Computed values

Compound	Symmetry	Functional	Remark	Result	expt.
monoclinic bismuth titanate	No. 12	DFT (r2SCAN)	-	G 43.4 GPa; Young's modulus 112 GPa; Poisson ratio 0.29; mass per unit volume 7.91 g/cc; bulk modulus of elasticity 79.2 GPa; universal anisotropy index A^U 4.8	Bi4Ti3O12 (orthorhombic, Aea2): density 7.85 g/cm³
tetragonal ScRuSn2	No. 139	DFT (r2SCAN)	-	heat of formation -0.4 eV per atom	-
orthorhombic Ti6Zn5Ga	No. 65	DFT (r2SCAN)	-	titanium 3d occupation number per atom 3.2; E_F-referenced center of mass of the occupied Ti 3d partial DOS -1.60 eV; zinc 3d occupation number per atom 9.9; E_F-referenced center of mass of the occupied Zn 3d partial DOS -7.54 eV; gallium 4s occupation number per atom 1.3; E_F-referenced center of mass of the occupied Ga 4s partial DOS -7.12 eV	-
tetragonal Ti3Mn2Fe	No. 123	DFT (r2SCAN)	-	titanium 3d occupation number per atom 3.0; E_F-referenced center of mass of the occupied Ti 3d partial DOS -1.84 eV; manganese 3d occupation number per atom 5.9; E_F-referenced center of mass of the occupied Mn 3d partial DOS -1.90 eV; iron 3d occupation number per atom 6.9; E_F-referenced center of mass of the occupied Fe 3d partial DOS -1.91 eV	-
triclinic BiFe2SnO6	No. 1	r2SCAN+U	-	bismuth 6s occupation number per atom 1.8; bismuth 6s band centre (filled states only, valence band top at zero) -9.14 eV; bismuth 6p occupation number per atom 1.3; bismuth 6p band centre (filled states only, valence band top at zero) -5.04 eV; iron 3d occupation number per atom 5.9; iron 3d band centre (filled states only, valence band top at zero) -4.92 eV	-
monoclinic Ag2PdCr2O6	No. 12	r2SCAN+U	-	bulk modulus B_0 123 GPa	-
SrCrF4	C2/c	r2SCAN+U	-	⟨μ_spin(Cr)⟩ including induced moments 4 Bohr magnetons	-
tetragonal Ca3YIn12	No. 123	DFT (r2SCAN)	-	unscreened Drude plasma frequency ħω_p 6.26 eV; minimum Drude plasma frequency over polarization directions 5.96 eV; position of the lowest plasmon resonance 11.67 eV; localised surface plasmon Q factor (−ε_1/ε_2) for 633 nm light 1.5; α_s (opaque sample) 20 %; T_vis of a 10 nm film 21 %	-
rhombohedral PbTi(BO3)2	No. 148	hybrid DFT (HSE06)	-	calculated lowest direct bandgap 4.06 eV; bandgap calculated with spin–orbit coupling (SOC) 3.91 eV; calculated direct gap E_g,dir with spin-orbit coupling included 4.04 eV	-
orthorhombic Sr5CaMg6	No. 71	DFT (r2SCAN)	-	⟨q_Bader⟩(Sr) 1.13 e; ⟨q_Bader⟩(Ca) 1.20 e; ⟨q_Bader⟩(Mg) -1.15 e	-
tetragonal TaNb14Ge	No. 123	DFT (r2SCAN)	metallic, and in good metals electrons carry most of the heat	B/G 4.88; P-wave velocity V_P 4.96 km s⁻¹; transverse elastic wave velocity v_t 1.99 km s⁻¹; Debye sound velocity v_D 2.25 km s⁻¹; θ_D 257 K; minimum lattice thermal conductivity κ_min 0.73 W m-1 K-1	-
orthorhombic HfCu5Zn7	No. 44	DFT (r2SCAN)	-	volume per atom 13 Å3/atom	-